{"compound": "Al2 Rh1 Y6", "space_group": "P-62m", "method": "r2SCAN", "400–700 nm absorption cross section per volume of a sphere in water in the small-particle limit [μm²/μm³]": 20, "700–1350 nm absorption cross section per volume of a sphere in water in the small-particle limit [μm²/μm³]": 7.1}
{"compound": "Ni2 Si1 Zn1", "space_group": "Fm-3m", "method": "r2SCAN", "400–700 nm absorption cross section per volume of a sphere in water in the small-particle limit [μm²/μm³]": 20, "700–1350 nm absorption cross section per volume of a sphere in water in the small-particle limit [μm²/μm³]": 9.7}
{"compound": "Al1 Ni2 Sc3", "space_group": "Fd-3m", "method": "r2SCAN", "400–700 nm absorption cross section per volume of a sphere in water in the small-particle limit [μm²/μm³]": 17, "700–1350 nm absorption cross section per volume of a sphere in water in the small-particle limit [μm²/μm³]": 4.4}
{"compound": "Co1 Zr2", "space_group": "C2/m", "method": "r2SCAN", "400–700 nm absorption cross section per volume of a sphere in water in the small-particle limit [μm²/μm³]": 12, "700–1350 nm absorption cross section per volume of a sphere in water in the small-particle limit [μm²/μm³]": 4.0}
{"compound": "Bi1 In1", "space_group": "Fm-3m", "method": "r²SCAN+rVV10", "400–700 nm absorption cross section per volume of a sphere in water in the small-particle limit [μm²/μm³]": 7.3, "700–1350 nm absorption cross section per volume of a sphere in water in the small-particle limit [μm²/μm³]": 2.6}
{"compound": "Co2 Pd1", "space_group": "Fd-3m", "method": "r2SCAN", "400–700 nm absorption cross section per volume of a sphere in water in the small-particle limit [μm²/μm³]": 12, "700–1350 nm absorption cross section per volume of a sphere in water in the small-particle limit [μm²/μm³]": 5.9}
{"compound": "AgGe3Te4", "space_group": "Imm2", "method": "r²SCAN+rVV10", "400–700 nm absorption cross section per volume of a sphere in water in the small-particle limit [μm²/μm³]": 9.0, "700–1350 nm absorption cross section per volume of a sphere in water in the small-particle limit [μm²/μm³]": 2.7}
{"compound": "Hf2TaNi9", "space_group": "P4/mmm", "method": "r2SCAN", "400–700 nm absorption cross section per volume of a sphere in water in the small-particle limit [μm²/μm³]": 7.4, "700–1350 nm absorption cross section per volume of a sphere in water in the small-particle limit [μm²/μm³]": 1.8}